Calculated properties

C$_{2}$H$_{5}$ adsorbed on Ir(111) already carrying 7.8 CO adsorbates per square nanometre, in-plane cell area 1.03 nm²
functional: rev-vdW-DF2
remark: the layer rearranges into a higher form than its reference, and a lower one may exist
net Bader charge of the adsorbate: -0.04 e
adsorption-induced work function change: -0.26 eV
largest harmonic frequency of the adsorbed species: 3062 cm-1

AlI$_{3}$ on Al/Ni-terminated NiAl(110) with preadsorbed Cp (3.7 nm⁻²), in-plane cell area 1.64 nm²
functional: rev-vdW-DF2
remark: an adsorbed state may be short-lived; it may split as it lands
net Bader charge of the adsorbate: 0.00 e
adsorption-induced work function change: 1.07 eV
largest harmonic frequency of the adsorbed species: 373 cm-1

AlEt3 adsorbed on bare GaN(10-10), coverage 1.01 per nm², intact
functional: r2SCAN+rVV10
remark: at best metastable, as a reacted form is lower in r2SCAN+rVV10
net Bader charge of the adsorbate: 0.26 e
adsorption-induced vacuum level shift: -0.64 eV

CH3 adsorbed on Si-terminated IrSi(011) (axes b < a < c) precovered with 8.9 CH3 per nm², in-plane cell area 1.57 nm²
functional: rev-vdW-DF2
remark: the layer has a lower arrangement that the search missed
net Bader charge of the adsorbate: -0.17 e
adsorption-induced work function change: -0.05 eV
largest harmonic frequency of the adsorbed species: 3125 cm-1

WF$_{6}$ adsorbed on fluorinated α-Al$_{2}$O$_{3}$(1$\bar{1}$02) with 8.2 terminal F and 8.2 bridging F per nm², adsorbed as the whole molecule, 0.82 per square nanometre
functional: r2SCAN+rVV10
remark: the surface is metastable, as it has a lower form; a bond of the surface opens
net Bader charge of the adsorbate: 0.03 e
adsorption-induced vacuum level shift: -2.40 eV

SiH$_{3}$ adsorbed on Si-terminated tetragonal MoSi$_{2}$(112) precovered with 4.0 PF$_{3}$ per nm², in-plane cell area 1.24 nm²
functional: rev-vdW-DF2
remark: the surface itself rearranges; the layer rearranges into a lower form than its reference; an adsorbed state may be short-lived; the layer has a lower arrangement that the search missed; the search may have missed a lower arrangement of the layer
net Bader charge of the adsorbate: 0.11 e
adsorption-induced work function change: -0.11 eV
largest harmonic frequency of the adsorbed species: 2174 cm-1

Rh(cod)Cp adsorbed on Rh(211) precovered with 7.3 CO per nm², 1.78 nm² cell, cod: 1,5-cyclooctadiene
functional: rev-vdW-DF2
net Bader charge of the adsorbate: 0.67 e
adsorption-induced work function change: -1.32 eV
largest harmonic frequency of the adsorbed species: 3127 cm-1

adsorbed (CH3)3In on a bare GaP(110) surface, adsorbed as the whole molecule, 0.80 per square nanometre
functional: r2SCAN+rVV10
remark: partly dissociated, with a bond stretched by over 18%; at best metastable, as a reacted form is lower in r2SCAN+rVV10
net Bader charge of the adsorbate: 0.07 e
adsorption-induced vacuum level shift: -0.67 eV

Ta(NtBu)(NEt2)3 adsorbed on fluorinated bixbyite Y2O3(111), with 3.1 bridging F per nm², coverage 0.52 per nm², intact
functional: r2SCAN+rVV10
remark: a bond of the surface opens
net Bader charge of the adsorbate: -0.05 e
adsorption-induced vacuum level shift: -0.38 eV

CH3CH(CH3)N adsorbed on Al/Cu-terminated η2-CuAl(001) (axes b < c < a)
functional: rev-vdW-DF2
net Bader charge of the adsorbate: -1.43 e
ΔΦ upon adsorption (1 adsorbate per 1.23 nm²): -0.41 eV
largest harmonic frequency of the adsorbed species: 3008 cm-1

CoCl$_{2}$ adsorbate on the CoSi(100) slab with mixed Co–Si termination and a pre-existing H adlayer of 15.4 atoms/nm², in-plane cell area 1.17 nm²
functional: rev-vdW-DF2
net Bader charge of the adsorbate: -0.79 e
adsorption-induced work function change: 0.80 eV
largest harmonic frequency of the adsorbed species: 375 cm-1

CH$_{3}$OH adsorbed on Ru(10$\bar{1}$5) already carrying 8.9 CO adsorbates per square nanometre, in-plane cell area 1.35 nm²
functional: rev-vdW-DF2
remark: the search may have missed a lower arrangement of the layer
net Bader charge of the adsorbate: 0.16 e
adsorption-induced work function change: -0.62 eV
largest harmonic frequency of the adsorbed species: 3295 cm-1

NH2 adsorbed on bare rutile GeO2(110), coverage 0.93 per nm², intact
functional: r2SCAN+rVV10
net Bader charge of the adsorbate: 0.12 e
adsorption-induced vacuum level shift: -0.92 eV
magnitude of the net Hirshfeld spin moment on the adsorbate: 0.90 Bohr magnetons

SiH$_{3}$Cl adsorbate on a C54-type TiSi$_{2}$(111) slab with Si termination and 1.7 preadsorbed C$_{6}$H$_{6}$ per nm², in-plane cell area 1.82 nm²
functional: rev-vdW-DF2
remark: a pose with a barely broken bond is lower; an adsorbed state may be short-lived
net Bader charge of the adsorbate: -0.38 e
adsorption-induced work function change: 0.27 eV
largest harmonic frequency of the adsorbed species: 2100 cm-1

CO$_{2}$/NiSi(111) adsorption system (Ni/Si-terminated, 8.6 CO/nm² preadsorbed), in-plane cell area 1.16 nm²
functional: rev-vdW-DF2
remark: the layer rearranges into a higher form than its reference, and a lower one may exist
net Bader charge of the adsorbate: -1.43 e
adsorption-induced work function change: 0.38 eV
largest harmonic frequency of the adsorbed species: 1714 cm-1

RuF5 adsorbed on the Ru/Si-terminated (110) facet of RuSi with CsCl-type structure at an Cl precoverage of 6.2 per nm², 0.97 nm² of surface per periodic cell
functional: rev-vdW-DF2
remark: the surface itself rearranges; an adsorbed state may be short-lived; the search may have missed a lower arrangement of the layer
net Bader charge of the adsorbate: -2.11 e
adsorption-induced work function change: 0.77 eV
largest harmonic frequency of the adsorbed species: 604 cm-1